Within r²SCAN+rVV10, the etch step (*Si)(*SiH)2SiI + HI(g) → (*Si)(*SiH)SiI2 + *SiH2 (HI breaking the Si-Si chain bond) on (110) surface of silicon with every outermost atom terminated by a single hydrogen atom (lateral cell size: 1.25 nm²) is found to have a Δμz per cell (surface with adsorbed products − initial surface, z pointing out of the surface) of -0.32 e Å.

Within r²SCAN+rVV10, the reaction N-GaMe2* + N2H4 → N-GaMe(NHNH2)* + CH4 (co-reactant's ligand exchange; following N-H* + GaMe3 → N-GaMe2* + CH4; the grafted Ga is bonded to one N and one NH2 of the surface) on GaN (10-10) facet with one Ga–NH2 bond per top Ga and one N–H bond per top N (computational cell spanning 0.99 nm^2) is found to have a change in outward dipole moment per cell from the pre-reaction to the post-reaction surface (any gaseous product removed) of 0.00 e Å.

The reaction N-H* + SiH3Cl → N-SiH3* + HCl (first ligand exchange) on β-Si3N4(0001) surface with 6.0 NH2/nm² and 6.0 NH/nm² (computational cell spanning 1.50 nm^2) was studied in r²SCAN+rVV10, where its change in outward dipole moment per cell from the pre-reaction to the post-reaction surface (any gaseous product removed) equals -0.24 e Å.

Within r²SCAN+rVV10, the etch step *Al + *OH + HF(g) + NH3(g) → *Al-F + H2O(g) + NH3(g) (HF turning OH into H2O, with NH3 as the proton's relay) on AlN(10-10), with one OH on each top Al and one H on each top N (0.93 nm² cell) (remark: the saddle covers only a later part of the step; the surface is metastable, as it has a lower form) is found to have a change Δp in the outward component of the cell's electric dipole moment from the starting surface to the activated complex of 0.59 e Å.

The etch step (*Ge)2Ge(OH)2 + H2O(g) → (*Ge)Ge(OH)3 + *GeH (H2O breaking the Ge-Ge back bond; once the site has reacted with 1 H2O) on (111) surface of germanium with every outermost atom terminated by a single hydrogen atom (lateral cell size: 1.25 nm²) was studied in r²SCAN+rVV10, where its change Δp in the outward component of the cell's electric dipole moment from the starting surface to the activated complex equals 0.07 e Å, its transition-state Hirshfeld charge of the reacting oxygen atom equals -0.18 e, its transition-state Hirshfeld charge of the reacting hydrogen atom equals 0.03 e and its Δμz per cell (surface with adsorbed products − initial surface, z pointing out of the surface) equals 0.07 e Å.

The etch step (*C)3CH + HCl(g) → (*C)3CCl + H2(g) (HCl replacing H) on diamond(111) surface with a full monolayer of H, one per top C atom (lateral cell size: 0.88 nm²) was studied in r²SCAN+rVV10, where its change in outward dipole moment per cell after the reaction step and removal of any gaseous product, relative to the surface before the step equals -0.22 e Å.

Within r²SCAN+rVV10, the etch step (*O)2Si(OH)2 + H2O(g) → (*O)Si(OH)3 + *OH (H2O breaking the Si-O back bond, with a neighbouring group of the surface as the proton's relay; once the site has reacted with 1 H2O) on a-Si2N2O slab carrying 1.7 NH2, 3.4 OH and 3.4 NH per nm² of surface (scission of the 1.63 Å bond at the Si with starting Si-O bonds of 1.60, 1.63, 1.63 and 1.63 Å, in-plane cell area 1.18 nm²) (remark: its edge-sharing tetrahedra may be unusually reactive; one patch of a glass that a learned potential made; one site of one small amorphous model; the surface is metastable, as it has a lower form) is found to have a Δμz per cell (surface with adsorbed products − initial surface, z pointing out of the surface) of 0.01 e Å.

The reaction O-H* + W(NtBu)2(NMe2)2 → O-W(NtBu)2(NMe2)* + HNMe2 (first ligand exchange) on amorphous InGaZnO4 with 6.9 OH per nm² (1.16 nm² cell) was studied in r²SCAN+rVV10 (remark: crowded by its periodic images; one patch of a glass that a learned potential made), where its change in outward electric dipole moment per cell on forming the activated complex from the unreacted surface equals 0.16 e Å.

Within r²SCAN+rVV10, the etch step (*Ge)2(*GeH)SiF + HF(g) + H2O(g) → (*Ge)(*GeH)SiF2 + *GeH + H2O(g) (HF breaking the Si-Ge back bond, with H2O as the proton's relay) on Si0.5Ge0.5(100)-(2×1), with one H on each dimer atom (at the Si that starts bonded to F at 1.61, Ge at 2.38, Ge at 2.39 and Ge at 2.45 Å, whose 2.39 Å bond breaks, 1.22 nm² cell) (remark: one random arrangement of the alloy) is found to have a change in outward dipole moment per cell after the reaction step and removal of any gaseous product, relative to the surface before the step of -0.09 e Å.

Within r²SCAN+rVV10, the etch step (*O)2SiF2 + HF(g) + NH3(g) → (*O)SiF3 + *OH + NH3(g) (HF breaking the Si-O back bond, with NH3 as the proton's relay; once the site has reacted with 1 HF) on α-cristobalite SiO2(101) with 4.9 NH2 per nm² (lateral cell size: 1.63 nm²) (remark: the saddle covers only part of the step; the surface is metastable, as it has a lower form) is found to have a change Δp in the outward component of the cell's electric dipole moment from the starting surface to the activated complex of -0.02 e Å.

Within r²SCAN+rVV10, the etch step (*C)3Si• + CCl4(g) → (*C)3SiCl + CCl3(g) (the dangling bond taking Cl from CCl4) on SiC (4H polytype, (0001) surface, each top Si singly H-terminated) (lateral cell size: 0.98 nm²) (remark: on the hexagonally stacked one of this polytype's two terraces) is found to have a change in outward dipole moment per cell after the reaction step and removal of any gaseous product, relative to the surface before the step of -0.08 e Å.

Within r²SCAN+rVV10, the reaction O-H* + BH3 → O-BH2* + H2 (first ligand exchange) on hydroxylated monoclinic HfO2(-111), with 2.3 terminal OH and 2.3 bridging OH per nm² (1.31 nm² cell) (remark: other bonds change too) is found to have a change in outward electric dipole moment per cell on forming the activated complex from the unreacted surface of 0.07 e Å, a position of the slab's highest filled level on the vacuum scale following the reaction and release of any volatile product of -6.88 eV, a slab ε_LUMO referenced to the vacuum level (after the step, any evolved gas removed) of -2.23 eV and a change in outward dipole moment per cell from the pre-reaction to the post-reaction surface (any gaseous product removed) of -0.03 e Å.